- zinc blende ZnS (F-43m), point defect Zn_{i}[0], 32-atom simulation cell, S-rich chemical potentials: DFT-PBEsol (remark: doubtful: it includes the strain energy of another functional's geometry) energy of formation 5.78 eV
- K2TaNbO6 (P4/mmm), point defect V_{Ta}[0], supercell size: 40 atoms, reference: pure elements: SevenNet-l3i5+D3(BJ) (machine-learned potential) energy of formation 17.74 eV
- RuAl2 (I4/mmm), point defect H_{i}[0], 27-atom simulation cell, Ru-rich chemical potentials: DFT-r2SCAN energy of formation 1.02 eV
- AlSb (F-43m), neutral O interstitial, 54-atom cell, Sb-rich: SevenNet-0 (machine-learned potential) energy of formation -1.54 eV